At the ωB97X-D3(BJ) level, the protolytic cleavage of a ligand from Rh(CH2CHCH2)(CO)2 by CH3C(O)OH yielding Rh(CH3C(O)O)(CO)2 and CH3CHCH2 in the gas phase shows a r_Rh–O (new bond in product 1) of 2.09 angstrom, a Mayer bond order of the first product's new rhodium–oxygen bond of 0.86, a Hirshfeld atomic charge of rhodium in product 1 of 0.27 e, a length of the newly formed H–C bond in the second product of 1.10 angstrom and a second-product Mayer bond order for the newly created H–C bond of 0.96. At the LAK on r2SCAN geometries level, an O atom (bonded to 3 In and 1 Zn at 1.98 to 2.33 Å) in amorphous oxide with a metal composition of In:Ga:Zn = 2:3:1 (defect-free, quenched sample 8) (remark: such values missed their lab check; a learned potential made the glass) shows a ¹⁷O quadrupole coupling constant (C_Q) of 2.91 MHz. At the ωB97X-D3(BJ) level, the reactant complex of the gas-phase abstraction Ti(N(CH3)2)2Cl2 + H → Ti(N(CH3)2)2Cl + HCl (doublet) shows a ΔS(298 K, 1 bar) relative to separated reactants of -96.7 J/(mol K), an additional inter-reactant Ti–H bond distance of 1.74 angstrom, a Ti–H Mayer BO (additional inter-reactant bond) of 0.70, an additional inter-reactant N–H bond distance of 1.82 angstrom, a N–H Mayer BO (additional inter-reactant bond) of 0.20 and a Σq_Hirshfeld (atoms of reactant 1) of 0.06 e. According to DD-PBE0 on HSE06 geometries, an Au–S defect pair (Au_Si–S_Si) in Si (charge +1, spin 1, about C3v symmetry, nucleus: Si with 4 Si at 2.35 to 2.36 Å, 5.93 Å from the atom with the most spin, mean of 6 alike) (remark: the ground state is unsure; the isotropic part lacks core polarization) has an isotropic hyperfine interaction with the ²⁹Si nucleus of -10.7 MHz and a silicon-29 dipolar hyperfine coupling constant (A∥ − A_iso)/2 of -2.34 MHz. At the r2SCAN molecular dynamics level, a recoiling Sb atom in GaSb [F-43m] (bonded to 4 Ga, 144-atom cell at 0 K, kicked along [0.17 -1 0.01], 48° from pointing at a bonded neighbour, on a line that passes 1.8 Å from the Ga atom 4.8 Å ahead) (remark: not checked against measurements) shows a threshold displacement energy for any permanent damage of 15.0 eV. According to G0W0@ωB97X-D3(BJ)//ωB97X-D3(BJ), gaseous Ru(OMe)3 (name: trimethoxoruthenium) (remark: not checked against measurements) has a BE of occupied level 13 (levels counted from the highest, degeneracies grouped) of 15.8 eV, a BE of occupied level 14 (levels counted from the highest, degeneracies grouped) of 21.9 eV and a BE of occupied level 15 (levels counted from the highest, degeneracies grouped) of 30.2 eV. At the harmonic transition-state theory on RPBE//rev-vdW-DF2 level, the reaction Ir(CO)* → Ir* + CO* on Al/Ir-terminated IrAl(110) precovered with 6.8 Al(CH3) per nm² (1.02 nm² cell) (remark: the layer rearranges into a higher form than its reference, and a lower one may exist; the barrier may be too high, as the path starts above the reactants' lowest state) shows a base-10 logarithm of the per-site reverse rate constant in s⁻¹ at 300 °C and unit coverages of 3.2. At the optB86b-vdW level, a bilayer of GaSe-type Ga2SSe (S-Ga-Ga-Se from the bottom) midway between AbbA BccB and AbbA CaaC stacking (sites lettered from the bottom, anions in capitals) (remark: not checked against measurements; sensitive to the choice of valence shells) shows a ΔE vs. AbbA BccB stacking of 15.57 meV per unit cell and a d_int (distance between the layers' facing atomic planes) of 3.285 angstrom. According to HSE, an In–Zn defect pair (In_Ga–Zn_Ga) in GaN (charge 0, spin 1/2, about Cs symmetry, nucleus: N with 2 Ga at 1.91 Å, 1 Zn at 1.98 Å and 1 In at 2.12 Å, 3.16 Å from the atom with the most spin) has an isotropic hyperfine parameter A_iso of ¹⁴N of 8.28 MHz, a nitrogen-14 anisotropic hyperfine parameter (A∥ − a)/2 of 7.74 MHz, a C_Q(¹⁴N) of 1.15 MHz, an electric field gradient asymmetry parameter of 0.39, a spin density integrated over the atom's Voronoi cell of 0.151 electrons and a l = 0 projected spin population in the atom's PAW sphere of 0.005 electrons. According to HSE06 at r2SCAN's lattice, a B–H defect pair (B_Ga–H_i) in GaAs (charge -1, C3v symmetry, local vibrational mode: the 2nd highest of 4, a bend or wag of H across its bond to B, 2-fold degenerate) has a harmonic vibrational frequency (64-site supercell, single k-point) of 1014 cm⁻¹. According to r²SCAN, the 11 O atoms (those within 4 Å of the defect) at an O vacancy (charge 0; the missing O was bonded to 1 In and 2 Zn; nearest metals Zn at 1.6 Å, Zn at 1.7 Å, In at 1.8 Å, Zn at 2.8 Å and In at 3.0 Å) in amorphous oxide with a metal composition of In:Ga:Zn = 1:1:4 (remark: not checked against measurements; a learned potential made the glass) has an initial-state contribution to the mean oxygen 1s binding-energy shift from the same atoms in the absence of the defect of -0.27 eV. According to r²SCAN, migration of the Ca_Ti–V_Ti pair in Ti2CN [I4_1/amd, No. 141] (an ordered alloy) has a Q_Bader(Ca), lowest-energy state of 1.28 e, a m_Ca, lowest-energy state of 0 Bohr magnetons, a ΔV_rel (ground state) of 6.2 Å³, a shortest Ca-N distance in the lowest-energy state of 2.23 angstrom and a shortest Ca-C distance in the lowest-energy state of 2.26 angstrom. According to r2SCAN+rVV10, a substrate-free HfO2 film 6 cation layers thick, cut parallel to the (101) plane of the tetragonal P42/nmc crystal (indexed on a 3.6 × 3.6 × 5.2 Å cell, 1×2 cell, bare, doped with 2 Al for Hf and 1 O vacancy per 89 Å² cell, dopants in the middle layers) (remark: not checked against measurements; the doped film is only metastable) has a layer-resolved mean bond-vector change on doping, cation layer 1 from either surface, face-averaged of 0.10 angstrom, a layer-resolved mean bond-vector change on doping, cation layer 2 from either surface, face-averaged of 0.15 angstrom and a layer-resolved mean bond-vector change on doping, cation layer 3 from either surface, face-averaged of 0.23 angstrom. At the HSE level, Ni replacing Si in zinc-blende Si0.5Ge0.5 [F-43m, No. 216] (an ordered alloy, in its lowest form at each charge) (remark: the same atoms are lower as another defect; the spin is unsure; not checked against measurements) shows a CTL (0/-1) referenced to the valence band edge, cell volume changed hydrostatically by -1.5% of 0.377 eV, a CTL (0/-1) referenced to the valence band edge, cell volume changed hydrostatically by +1.5% of 0.377 eV, an E_v-referenced 0/-1 charge-state transition energy at -2% biaxial strain in the (001) plane, most favourable orientation of 0.230 eV, an E_v-referenced 0/-1 charge-state transition energy at +2% biaxial strain in the (001) plane, most favourable orientation of 0.127 eV and an ε(0/-1) − E_VBM for the lowest-energy orientation under [110] uniaxial stress at +1% strain of 0.285 eV. At the LAK on r2SCAN geometries level, Te-doped Si3Ge (P-4m2, 3.12% of Ge sites substituted, 3.8×10²⁰ cm⁻³) (ordered alloy, periodic array of neutral dopants, at the undoped r2SCAN lattice, no spin-orbit coupling) (remark: not checked against measurements) shows a Γ→Z conduction valley energy at fraction 0.33 relative to the conduction band edge (undoped host) of 0.156 eV and a doping-induced change in the separation from the CB minimum of the conduction valley at 0.33 along Γ→Z of 0.171 eV. According to r2SCAN with HSE06 band edges, Ta in an interstitial position in cubic La2O3 [Ia-3, No. 206] (with the pure elements as reservoirs) (remark: a lower state may be missing; an unsure finite-size correction; not checked against measurements) has an energy of defect formation with the Fermi level at the gap centre of -0.44 eV and a defect charge state q (E_F at midgap) of 5 e.